Crystal & Symmetry & System & Method & Remark & Result \\
\hline
alpha-aluminium oxide & #167 & F–Ca defect pair (F$_{\mathrm{O}}$–Ca$_{\mathrm{Al}}$), charge +2, spin 1, about C1 symmetry, nucleus: Al with 6 O at 1.80 to 2.15 Å, 2.15 Å from the atom with the most spin & DD-PBE0 on HSE06 geometries & - & ²⁷Al C$_Q$ -7.01 MHz; Voronoi spin population of the atom -0.008 electrons \\
zinc and zirconium co-doped AlN, hexagonal BN-like polymorph with planarity enforced, 8.33% and 8.33% of cation sites respectively & - & clamped to the wurtzite phase's (0001) plane at +3% biaxial strain, one quasi-random Al40Zn4Zr4N48 cell & PBEsol & not checked against measurements & energy difference from the wurtzite film, E − E$_{film}$(wurtzite) 142.0 meV per formula unit \\
MoO/Si-terminated Mo$_3$Si(110) with an O precoverage of 11.8 nm⁻² & - & 1.35 nm² cell & optB88-vdW//rev-vdW-DF2 & the same calculation in rev-vdW-DF2 missed its lab check on clean surfaces; the surface itself rearranges; the layer rearranges into a higher form than its reference, and a lower one may exist; the layer has a lower arrangement that the search missed; the clean surface was searched harder than the layer & shift in adsorption energy vs. the clean surface (positive if weaker) 0.46 eV \\
N dangling bond (backed by two Si) near the interface of Si$_3$N$_4$ on the polar faces of GaN & - & 3.3 Å into the amorphous Si3N4 from interface 1, the Ga face, (0001), of GaN against Si3N4, total charge 0, reaction: N• + H2 → N-H + H & HSE06 & one path at one site in one model; not checked against measurements & forward activation energy 0.24 eV; back-reaction barrier, E$_b$,rev 0.81 eV; energy difference between final and initial states, E$_f$ − E$_i$ -0.57 eV \\
Al$_8$As$_7$Sb & #216 & S at the Sb position, an ordered alloy, with the pure elements as reservoirs & r2SCAN with HSE06 band edges & not checked against measurements & defect formation enthalpy with the Fermi energy at midgap -1.73 eV; q minimizing the formation energy E$_f$(q) at E$_F$ = E$_g$/2 above the VBM 1 e \\
4H-silicon carbide & - & Cl–As defect pair (Cl$_{\mathrm{C}}$–As$_{\mathrm{Si}}$), on the hexagonal site of C and the hexagonal site of Si, net spin 1 μB at charge +1 and 0 μB at charge 0 & r2SCAN & depends on the cell's size; such energies were too low in their lab check & vertical emission energy for radiative capture of an electron by the defect in charge state +1 0.19 eV; vertical absorption energy for exciting an electron from the defect at charge 0 to the conduction band 0.92 eV; vertical photoluminescence energy for hole capture at charge 0 1.69 eV; E$_{abs}$ for hole photoemission to the valence band from q = +1 (vertical) 2.42 eV \\
monoclinic hafnium dioxide & - & Li–In defect pair (Li$_{\mathrm{i}}$–In$_{\mathrm{Hf}}$), charge +1, spin 1/2, about C1 symmetry, nucleus: In with 7 O at 2.11 to 2.46 Å and 1 Li at 2.36 Å, part of the defect, 4.44 Å from the atom with the most spin & PBEsol on HSE06 geometries & the isotropic part lacks core polarization & ¹¹⁵In isotropic hyperfine constant -79.6 MHz; anisotropic ¹¹⁵In hyperfine interaction constant b (A∥ = a + 2b) 5.62 MHz \\
amorphous gallium-zinc oxide (2:1 Ga:Zn) & - & O atom (bonded to 3 Ga and 1 Zn at 1.91 to 2.10 Å), defect-free, quenched sample 3 & r2SCAN with semicore states & such values missed their lab check; a learned potential made the glass; the sign means little, as η is near 1 & ¹⁷O quadrupole coupling C_Q (eQV_zz/h) 2.72 MHz \\